{"formula": "the reaction cyclo[CCH2CH2CHCCHCH2CH]* → cyclo[CCCH2CH2CCHCH2CH]* + H* on Ir(111)", "xc": "harmonic transition-state theory on optB88-vdW//rev-vdW-DF2", "remark": "the same calculation in rev-vdW-DF2 missed its lab check on barriers", "log10 kf(200 °C) in s⁻¹": 9.7, "log10 kf(300 °C) in s⁻¹": 10.3, "log10 kf(400 °C) in s⁻¹": 10.8, "common logarithm of the rate constant of the back reaction in s⁻¹ per site, at 300 °C and unit coverages": 7.2}
{"formula": "CCHCHCC(CHC)CHO(a) → CCHCCHO(a) + CCHCHC(a) on the ruthenium (10-15) surface", "xc": "harmonic transition-state theory on optB88-vdW//rev-vdW-DF2", "remark": "the same calculation in rev-vdW-DF2 missed its lab check on barriers", "log10 kf(200 °C) in s⁻¹": 6.8, "log10 kf(300 °C) in s⁻¹": 8.0, "log10 kf(400 °C) in s⁻¹": 8.8, "common logarithm of the rate constant of the back reaction in s⁻¹ per site, at 300 °C and unit coverages": 1.9}
{"formula": "reaction MoCp2* + O* → Mo(Cp)* + cyclo[CH(O)CHCHCHCH]* on Mo(321)", "xc": "harmonic transition-state theory on RPBE//rev-vdW-DF2", "remark": "the barrier may be far too high, as the path may not begin at the reactant's lowest pose; only an estimate, as no saddle converged", "log10 k_fwd (s⁻¹ per site, unit coverages) at 200 °C": -15.9, "log10 k_fwd (s⁻¹ per site, unit coverages) at 300 °C": -10.7, "log10 k_fwd (s⁻¹ per site, unit coverages) at 400 °C": -7.0, "common logarithm of the rate constant of the back reaction in s⁻¹ per site, at 300 °C and unit coverages": 2.2}
{"formula": "Mo(NH3)F4(ad) → Mo(NH2)(HF)F3(ad) step on the Mo/N termination of β-Mo2N(001)", "xc": "harmonic transition-state theory on RPBE//rev-vdW-DF2", "log10 kf(200 °C) in s⁻¹": 0.8, "log10 kf(300 °C) in s⁻¹": 2.7, "log10 kf(400 °C) in s⁻¹": 4.1, "log10(k_rev/s⁻¹) at 300 °C": 9.8}
{"formula": "bond scission of adsorbed NCCHO that gives CHCN* and O* on copper (111)", "xc": "harmonic transition-state theory on rev-vdW-DF2", "remark": "this method missed its lab check on barriers", "log10 kf(200 °C) in s⁻¹": -0.3, "log10 kf(300 °C) in s⁻¹": 1.9, "log10 kf(400 °C) in s⁻¹": 3.4, "common logarithm of the rate constant of the back reaction in s⁻¹ per site, at 300 °C and unit coverages": 3.0, "reactive sticking coefficient at 300 °C (log10)": -9.1}
{"formula": "OSiO* -> SiO* + O* on δ-Ni2Si(100) with Ni termination, in the b < a < c setting", "xc": "harmonic transition-state theory on r2SCAN+rVV10//rev-vdW-DF2", "remark": "the same calculation in rev-vdW-DF2 missed its lab check on barriers", "log10 kf(200 °C) in s⁻¹": 5.3, "log10 kf(300 °C) in s⁻¹": 6.6, "log10 kf(400 °C) in s⁻¹": 7.6, "common logarithm of the rate constant of the back reaction in s⁻¹ per site, at 300 °C and unit coverages": 9.6}
{"formula": "bond scission of adsorbed NHNH that gives NHN* and H* on platinum (111)", "xc": "harmonic transition-state theory on r2SCAN+rVV10//rev-vdW-DF2", "remark": "the same calculation in rev-vdW-DF2 missed its lab check on barriers", "log10 kf(200 °C) in s⁻¹": 6.4, "log10 kf(300 °C) in s⁻¹": 7.6, "log10 kf(400 °C) in s⁻¹": 8.5, "common logarithm of the rate constant of the back reaction in s⁻¹ per site, at 300 °C and unit coverages": 3.9, "reactive sticking coefficient at 300 °C (log10)": 0.0}
{"formula": "the reaction Al(Me-amd)* → Al* + Me-amd* on Al-terminated θ-CuAl2(001)", "case": "Me-amd: N,N'-dimethylacetamidinate", "xc": "harmonic transition-state theory on rev-vdW-DF2", "remark": "this method missed its lab check on barriers", "log10 kf(200 °C) in s⁻¹": 9.7, "log10 kf(300 °C) in s⁻¹": 10.5, "log10 kf(400 °C) in s⁻¹": 11.0, "common logarithm of the rate constant of the back reaction in s⁻¹ per site, at 300 °C and unit coverages": 7.1}
{"formula": "CH3CH2NHCH3(ads) → CH3CHNHCH3(ads) + H(ads) on NiSi(111) with mixed Ni/Si termination", "xc": "harmonic transition-state theory on RPBE//rev-vdW-DF2", "remark": "a much lower path may exist; no saddle was found on the path", "log10 kf(200 °C) in s⁻¹": 3.8, "log10 kf(300 °C) in s⁻¹": 5.8, "log10 kf(400 °C) in s⁻¹": 7.2, "common logarithm of the rate constant of the back reaction in s⁻¹ per site, at 300 °C and unit coverages": 3.8, "reactive sticking coefficient at 300 °C (log10)": -6.5}
{"formula": "dissociation of adsorbed Mo(CO)2 into adsorbed Mo(CO) and CO on the Si-terminated (112) surface of tetragonal MoSi2", "xc": "harmonic transition-state theory on RPBE//rev-vdW-DF2", "log10 kf(200 °C) in s⁻¹": -3.3, "log10 kf(300 °C) in s⁻¹": -0.5, "log10 kf(400 °C) in s⁻¹": 1.4, "common logarithm of the rate constant of the back reaction in s⁻¹ per site, at 300 °C and unit coverages": 10.5}
{"formula": "bond scission of adsorbed CH2CH(CH2)O that gives CH2CH(CH)O* and H* on rhodium (211)", "xc": "harmonic transition-state theory on RPBE//rev-vdW-DF2", "log10 kf(200 °C) in s⁻¹": 6.7, "log10 kf(300 °C) in s⁻¹": 7.8, "log10 kf(400 °C) in s⁻¹": 8.6, "common logarithm of the rate constant of the back reaction in s⁻¹ per site, at 300 °C and unit coverages": 6.9}
{"formula": "formation of AlBr2* and N(CH3)2* from Al(N(CH3)2)Br2* on the Al3Ti(110) surface terminated by aluminum", "xc": "harmonic transition-state theory on rev-vdW-DF2", "remark": "this method missed its lab check on barriers", "log10 kf(200 °C) in s⁻¹": 4.3, "log10 kf(300 °C) in s⁻¹": 6.0, "log10 kf(400 °C) in s⁻¹": 7.1, "common logarithm of the rate constant of the back reaction in s⁻¹ per site, at 300 °C and unit coverages": 7.6, "reactive sticking coefficient at 300 °C (log10)": 0.0}
{"formula": "the reaction CHOH* → CH* + OH* on Si-terminated Mo3Si(110)", "xc": "harmonic transition-state theory on rev-vdW-DF2", "remark": "this method missed its lab check on barriers", "log10 kf(200 °C) in s⁻¹": 9.5, "log10 kf(300 °C) in s⁻¹": 10.2, "log10 kf(400 °C) in s⁻¹": 10.7, "common logarithm of the rate constant of the back reaction in s⁻¹ per site, at 300 °C and unit coverages": -0.2}